DFT results

## gas-phase proton-transfer reaction VCl4 + N2H4 → V(NH2NH)Cl3 + HCl
PW6B95-D3(BJ)//ωB97X-D3(BJ) results
remark: the same calculation in ωB97M-V missed its lab check on activation energies
activation enthalpy at 298 K relative to the separated reactants on the doublet surface: -19.9 kJ/mol

## a-Al2O3 (7.2 F/nm²), etch step HCl(g) → Cl (on 1 Al) + H (on 1 O), with the surface's O-Al and O-Al parted (HCl splitting its H-Cl bond, starting over Al and O), A_cell = 1.11 nm²
r2SCAN+rVV10 results
remark: a surface atom is also pulled from its site; one patch of a glass that a learned potential made; the surface is metastable, as it has a lower form
ΔZPE of reaction, from isolated reactants to product: 0.13 eV

## wurtzite AlN [P63mc], Zn on Al's site, charge 0, spin 1/2, about C3v symmetry, nucleus: Al with 4 N at 1.89 to 1.90 Å, 4.91 Å from the atom with the most spin, mean of 3 alike
HSE results
remark: the isotropic part lacks core polarization
smallest-magnitude principal value of the ²⁷Al hyperfine tensor: -0.10 MHz
intermediate-magnitude principal value of the ²⁷Al hyperfine tensor: -0.28 MHz
largest-magnitude principal value of the ²⁷Al hyperfine tensor: 2.88 MHz

## clean (010) face of orthorhombic NiSi (Pnma, shortest axis b), surface Ni atom (bonded to 4 Si, and to N of the adsorbate; 0.4 Å above the adsorbate-free surface's top heavy atom) beside intact adsorbed HfCp(NMe2)3, adsorbate coverage of 0.44 per nm²
r2SCAN ΔSCF on r2SCAN+rVV10 geometries results
remark: its lab check passed, but had no case like this; the thin slab distorts; the surface is metastable, as it has a lower form
Ni 2p3/2 CLS relative to the substrate component: -0.68 eV
Ni 2p3/2 initial-state shift vs. the substrate line: -0.59 eV
final-state contribution to the Ni 2p3/2 core-level shift relative to the substrate peak: -0.09 eV

## glassy In2O3, In atom (bonded to 5 O; to 6 O without the defect; 3.89 Å from the defect) at interstitial H (charge -1; as a hydroxyl; nearest metals In at 2.5 Å, In at 2.6 Å, In at 2.6 Å, In at 2.7 Å and In at 3.0 Å)
r²SCAN results
remark: such values missed their lab check, which had only other elements; a learned potential made the glass; it may ionize in a larger cell; metals trap two of the electrons, and in HSE06 such forms are almost never as stable as charge +1; includes a lasting rearrangement of the glass
¹¹⁵In quadrupolar coupling constant C_Q: 195 MHz
EFG asymmetry parameter η: 0.45

## TiSi2O6 with an amorphous structure, one He atom, most favorable site in one cell, center to nearest glass atom 2.98 Å before insertion, shortest contact after insertion 2.98 Å for He–O
rev-vdW-DF2 on r2SCAN+rVV10 geometries results
remark: not checked against measurements; a learned potential made the glass
solution energy E_sol (gas-phase reference, negative = bound): -0.05 eV

## otherwise clean InP(111)A-2×2, reaction C2H5* + H* → C2H6(g) (recombinative desorption) at two bonded surface atoms (In-C2H5 and P-H), 1.80 nm² cell
HSE06-D3(BJ)//r2SCAN+rVV10 results
remark: r2SCAN+rVV10 missed its lab check on barriers; a higher saddle may lie on the way
forward activation energy: 1.71 eV
reverse activation energy from the adsorbed products: 2.22 eV

## Ni at the (10-13)[1-210] symmetric tilt grain boundary in hcp Ru, one solute atom per 0.67 nm²
r²SCAN results
remark: only its sign was checked against measurements; the host has moments that may be an artifact
free-surface minus interface segregation energy per solute atom (Rice-Wang, negative = embrittling), with the solute at its as-cleaved surface site: -0.20 eV
work of separation with solute minus that without, per area (solute not moved to another surface site after cleavage): -0.05 J/m^2

## the third intermediate in the aqueous cleavage of the Si-O bond of Si(OH)2F-OH by water (helped by H3PO4), 3 further explicit waters, etchant at 1 mol/L, associative path; at this point: adduct
ωB97M-V/SMD//B3LYP-D4 results
Si-O WBO (bond to leaving group): 0.42
IAO charge on the central Si atom: 1.93 e
IAO charge on the leaving O: -0.72 e

## H_i defect in amorphous In-Zn oxide, cation ratio In:Zn = 2:1, mean across samples
r2SCAN + transition-state theory results
remark: a learned potential made the glass; the activation energy is too high, to judge by measurements
base-10 logarithm of the defect diffusivity in cm²/s at 100 °C, Fermi energy at the conduction band edge, with trapping at charge -1: -18.0
base-10 logarithm of the defect diffusivity in cm²/s at 200 °C, Fermi energy at the conduction band edge, with trapping at charge -1: -14.5
base-10 logarithm of the defect diffusivity in cm²/s at 300 °C, Fermi energy at the conduction band edge, with trapping at charge -1: -12.2
base-10 logarithm of the defect diffusivity in cm²/s at 400 °C, Fermi energy at the conduction band edge, with trapping at charge -1: -10.6

## SiH3SiH2 adsorbed on a (321) molybdenum surface already carrying 1.8 acetylacetonate groups per square nanometer, 1.67 nm² cell, acac: acetylacetonate
r2SCAN+rVV10//rev-vdW-DF2 results
remark: the same calculation in rev-vdW-DF2 missed its lab check on clean surfaces; an adsorbate has partly split; an adsorbed state may be short-lived; the layer has a lower arrangement that the search missed
formation energy w.r.t. SiH4(g) + H2(g): -2.68 eV

## zinc blende gallium antimonide, sulfur-on-antimony substitution (SSb), ground-state configuration in each charge state
DD-r2SCAN results
remark: not checked against measurements
principal value of the isotropic elastic dipole tensor, P, for q = +1 and EF = E_VBM (positive = expansive): -4.1 eV

## amorphous SiO2 with 4.1 OH per nm², band of the symmetric Si-O stretch of O bonded to two Si (mixed with the motion of the slab's own bonds; rock of CH2 bonded to C and Si; one mode per cell) at the reacting site before the step O-H* + O-Si(nPr)Cl2* → (O)2Si(nPr)Cl* + HCl (earlier: Si(nPr)Cl3 binds at O-H and loses Cl as HCl), 1.5 nm² cell
r2SCAN+rVV10 results
remark: such values missed their lab check in r2SCAN+rVV10; one small patch, and a learned potential made the glass; less sure, as it couples to atoms that were held
band position (harmonic approximation): 725 cm-1

## a-InGaZnO (In:Ga:Zn = 4:2:3), Ga atom (with a share of the trapped electrons; neighbours O at 1.90, 1.93 and 2.04 Å; nearest metal Zn at 2.60 Å; 1.69 Å from the defect) at an O vacancy (charge 0; the missing O was bonded to 1 In, 1 Ga and 1 Zn; nearest metals Ga at 1.7 Å, Zn at 1.9 Å, In at 2.4 Å, Zn at 3.0 Å and Zn at 3.5 Å)
r2SCAN ΔSCF results
remark: not checked against measurements; a learned potential made the glass
Ga 2p chemical shift in binding energy, referenced to the average of all Ga sites in the defect-free film: -0.73 eV

## amorphous In-Ga-Zn oxide (In:Ga:Zn = 2:3:1), Ga atom (bonded to 4 O; to 5 O without the defect; 3.93 Å from the defect) at interstitial H (charge -1; as H on metal; nearest metals In at 1.8 Å, Zn at 1.9 Å, Ga at 2.3 Å, In at 2.6 Å and In at 3.5 Å)
LAK on r2SCAN geometries results
remark: such values missed their lab check; a learned potential made the glass; usually not the lowest form at this charge; includes a lasting rearrangement of the glass
C_Q(⁷¹Ga): 20.2 MHz

## a-InGaO (In:Ga = 3:1), In atom (bonded to 6 O; 3.01 Å from the defect) at an O vacancy holding two H (charge +2; as one H on metal and a hydroxyl; the missing O was bonded to 2 In and 2 Ga; nearest metals Ga at 1.8 Å, In at 2.4 Å, Ga at 2.4 Å, In at 2.4 Å and Ga at 3.4 Å)
r²SCAN results
remark: not checked against measurements; a learned potential made the glass; without the cell's charged background, about 0.2 eV higher per unit of positive charge; with the core hole its sign may differ
In 1s BE shift (initial state only) vs. mean In BE of the defect-free film: 0.12 eV
ΔEB(In 1s, initial state) with respect to the same site in the defect-free cell: -0.11 eV

## monoclinic hafnium oxide [#14], vacancy-hydrogen pair (V_O–H_i), O site type: 4 × Hf at mean 2.20 Å, spin polarization 1 μB at q = 0 and 0 μB at q = -1, metastable minimum used for q = 0
HISS results
remark: one charge is never the lowest (negative U); such values missed their lab check
E_opt (vertical), electron photoionization to the conduction band from charge -1: 2.81 eV

## wurtzite gallium nitride [#186], tantalum interstitial (Ta_i), charge state +3, free-carrier scattering neglected, defect concentration 1 × 10²⁰ cm⁻³, directionally averaged
PBEsol (partly with r2SCAN force constants) + T-matrix and Boltzmann transport results
remark: the same calculation in r2SCAN missed its lab check on dopants that give free carriers; the defect's scattering is probably a little low; rough, as a distortion around the defect is nearly unstable
lattice thermal conductivity κL at 200 K: 47.9 W/m·K
lattice thermal conductivity κL at 400 K: 36.6 W/m·K
lattice thermal conductivity κL at 600 K: 30.5 W/m·K

## CH3CH2I* → CH3CHI* + H* on Ir(111) precovered with 1.9 hfac nm⁻², 1.61 nm² cell, hfac: hexafluoroacetylacetonate
RPBE//rev-vdW-DF2 results
remark: the clean surface's cell may differ in width
ETS(covered) − ETS(clean), both relative to the gas phase: 0.72 eV

## H-covered AlN(000-1), neutral Sb atom on N's site, H on three top atoms in four, 1.00 nm² cell
rev-vdW-DF2//r2SCAN+rVV10 results
remark: r2SCAN+rVV10 missed its lab check; includes a rearrangement of the surface
segregation energy from the fifth atomic layer to the top atomic layer (a covered site) (negative if favourable): -3.93 eV
segregation energy from the fifth atomic layer to the top atomic layer (a threefold site) (negative if favourable): -5.32 eV
fifth-to-third-layer segregation energy, negative if favourable: -0.37 eV

## amorphous In-Ga oxide (In:Ga = 1:2), O atom (bonded to 2 In and 1 Ga; 3.29 Å from the defect) at an O vacancy (charge 0; the missing O was bonded to 2 In and 1 Ga; nearest metals Ga at 1.6 Å, In at 1.7 Å, In at 2.7 Å, In at 2.9 Å and Ga at 3.4 Å)
r²SCAN results
remark: such values missed their lab check; a learned potential made the glass
¹⁷O C_Q: 5.78 MHz
EFG asymmetry parameter η: 0.62

## interstitial diffusion of B along the (011) twin boundary of the C54 phase of TiSi2, a, b, c in order of increasing length
RPBE results
remark: not checked against measurements
migration barrier Em, [100] direction: 1.66 eV
migration barrier Em, [01-1] direction: 1.46 eV
lowest activation energy for migration along the boundary minus that in the bulk: -0.14 eV
migration barrier in the easiest direction minus the bulk's, plus the segregation energy: -0.23 eV

## clean Cu(111) surface, band of the antisymmetric Mo-C stretch of C bonded to Mo and O (3 modes per cell) at the reacting site after the step Mo(CO)6 → Mo(CO)5* + CO*, 0.9 nm² per periodic cell
GGA-PBEsol results
remark: the product may have lower forms
bond length averaged over the stretching bonds: 2.049 Å

## freestanding (11-20)-oriented film of wurtzite ZnO (P63mc, 10 cation layers thick), exchange of one O for 2 Cl on both faces, 1 per face per 29 Å² cell
r2SCAN+rVV10 results
remark: not checked against measurements
average bond length in cation layer 1 from the surface (averaged over both surfaces): 2.117 Å
average bond length in cation layer 2 from the surface (averaged over both surfaces): 1.989 Å
average bond length in cation layer 3 from the surface (averaged over both surfaces): 1.975 Å
average bond length in cation layer 4 from the surface (averaged over both surfaces): 1.968 Å
average bond length in cation layer 5 from the surface (averaged over both surfaces): 1.970 Å

## a-GaZnO (Ga:Zn = 2:1), Ga atom (neighbours O at 1.82, 1.84 and 1.91 Å; H at 1.60 Å; nearest metal Ga at 2.68 Å; 1.6 Å from the defect) at an O vacancy with two H 3.4 and 5.8 Å away (charge +2; as one H on metal and a hydroxyl; the missing O was bonded to 2 Ga and 1 Zn; the metals nearest to the vacant site are Ga at 1.7 Å, Ga at 2.0 Å, Zn at 2.2 Å, Ga at 3.3 Å and Zn at 3.4 Å)
HSE06 ΔSCF on r2SCAN geometries results
remark: not checked against measurements; a learned potential made the glass; includes a lasting rearrangement of the glass; without the cell's charged background, about 0.2 eV higher per unit of positive charge
Ga 2p chemical shift in binding energy, referenced to the average of all Ga sites in the defect-free film: 0.05 eV

## 4H-silicon carbide, aluminum-aluminum pair (AlSi–AlSi), 4H polytype, charge 0, spin 1, on the quasi-cubic site of Si and the quasi-cubic site of Si, about Cs symmetry, nucleus: Si with 4 C at 1.86 to 1.89 Å, 3.57 Å from the atom with the most spin, mean of 2 alike
DD-PBE0 on HSE06 geometries results
remark: the ground state is unsure; probably depends on the cell's size
integrated spin magnetization in the atom's Voronoi volume: 0.002 electrons

## aqueous reaction with reactants HOCl and SiH(SiH3)(OSiH3)2 and products HCl and SiH(OSiH3)3, solutes in molecular (undissociated) form, 1 M in pure water, implicit solvation only
ωB97M-V/C-PCM//B3LYP-D4 results
remark: checked against only a few measurements
ΔrG(25 °C): -471.8 kJ/mol

## interstitial C near the interface of SiO2 on the polar faces of 4H-SiC (model 3), 4.9 Å into the amorphous SiO2 from interface 1, the Si face, (0001), of 4H-SiC against SiO2, bonded to 1 O + 1 Si at charge +2, bonded to 1 O + 2 Si at charge -1
TASK results
remark: one site in one model; includes a wider rearrangement of the stack; the same calculation in HSE06 missed its lab check
effective correlation energy U_eff at charge state 0: 3.15 eV

## reactant-side complex (gas-phase ligand exchange, ZrHCl3 + BH3 → ZrH2Cl2 + BH2Cl), singlet state
ωB97X-D3(BJ) results
B-Cl bond distance (bond that forms during the reaction): 3.76 Å
Mayer bond order of the B–Cl bond formed in the reaction: 0.00

## hexagonal titanium silicon carbide [#194], silver interstitial (Ag_i)
r²SCAN results
net Bader charge of silver: -1.04 e
atomic magnetic moment of silver: 0 μ_B
relaxation volume: 17.1 Å3
shortest silver-silicon distance: 2.38 Å
shortest silver-titanium distance: 2.76 Å

## hydroxylated monoclinic ZrO2(001), with 7.5 bridging OH per nm², surface Zr atom (bonded to 6 O, and to N of the adsorbate; 1.0 Å below the adsorbate-free surface's top heavy atom) beside the adsorbed product of the step O-H* + Ta(NtBu)(NEt2)3 → O-Ta(NtBu)(NEt2)2* + HNEt2, coverage 0.93 per nm²
HSE06 ΔSCF on r2SCAN+rVV10 geometries results
remark: its lab check passed, but had no case like this; the product may have lower forms; less sure for a transition metal in a compound
Zr 3d5/2 CLS relative to the substrate component: -0.12 eV

## Si(100)-(2×1), with one H on each dimer atom, reaction Si-H* + InEt3 → Si-InEt2* + C2H6 (ligand exchange on a hydrogen-ended surface), 1.18 nm² cell
transition-state theory on HSE06-D3(BJ)//r2SCAN+rVV10 results
remark: not checked against measurements
log_10 k(100 °C) for barrier crossing by the adsorbed reactant (k in s⁻¹): 0.0
log_10 k(200 °C) for barrier crossing by the adsorbed reactant (k in s⁻¹): 2.6
log_10 k(300 °C) for barrier crossing by the adsorbed reactant (k in s⁻¹): 4.3
log_10 k(400 °C) for barrier crossing by the adsorbed reactant (k in s⁻¹): 5.5